harmonic transition-state theory on RPBE//rev-vdW-DF2 run on reaction Ti(CH3)2Cp2* → Ti(CH3)Cp2* + CH3* on Si-terminated C54-TiSi2(111) (remark: the barrier may be too low, as DFT didn't follow the whole path; the reactant is unbound in this method, so this means little) finished: log10 of the forward rate constant in s⁻¹ (200 °C) = 11.0, log10 of the forward rate constant in s⁻¹ (300 °C) = 11.2, log10 of the forward rate constant in s⁻¹ (400 °C) = 11.4
ωB97M-V//ωB97X-D3(BJ) run on ion-pair process e⁻ + SnCl3(OCH2CF3)(g) → SnCl3⁻(g) + OCH2CF3⁺(g, rearranged) + e⁻ (remark: not checked against measurements) finished: thermochemical threshold energy at 0 K = 6.84 eV
hybrid DFT (HSE06) run on cubic Sc2O3, F_O center, energetically preferred configuration in each charge state (remark: not checked against measurements) finished: relaxation volume (charge -1, Fermi level at the valence band top) = 7.3 Å³, relaxation volume (charge -1, Fermi level at the conduction band bottom) = 6.0 Å³, slope of the formation energy with tensile biaxial strain in the (001) plane (charge -1, Fermi level at the valence band top, minimum over orientations) = -104 meV/%, slope of the formation energy with tensile biaxial strain in the (001) plane (charge -1, Fermi level at the valence band top, maximum over orientations) = -86 meV/%, slope of the formation energy with tensile strain under uniaxial stress along [110] (charge -1, Fermi level at the valence band top, minimum over orientations) = -57 meV/%, slope of the formation energy with tensile strain under uniaxial stress along [110] (charge -1, Fermi level at the valence band top, maximum over orientations) = -12 meV/%
r²SCAN ΔSCF run on diamond cubic Si, Sb_Si-N_i pair, charge +2, atom: Sb with 4 Si at 2.57 to 2.69 Å, part of the defect (remark: such values missed their lab check, which had only other elements; one k-point can split like atoms by about 0.3 eV) finished: core-level Sb 3d binding-energy shift (relative to Sb on Si's site at charge +1) = 0.24 eV, initial-state part of the Sb 3d shift (relative to Sb on Si's site at charge +1) = 0.31 eV, final-state (screening) part of the Sb 3d shift (relative to Sb on Si's site at charge +1) = -0.07 eV